Calculations on Ar_i in ceria (CeO2) with r2SCAN (remark: the guest may have taken a host atom's site) yield a shortest Ar–O bond length, q = +2 of 2.53 angstrom.